First-principles data

We ran r2SCAN meta-GGA on hexagonal Ga3N11Si6 (P-62m) and found that its cell volume per atom is 12.3 Å³/atom. We ran r2SCAN+U on monoclinic Co8O32OsS7 (Pm) and found that its cell volume per atom is 11.4 Å³/atom.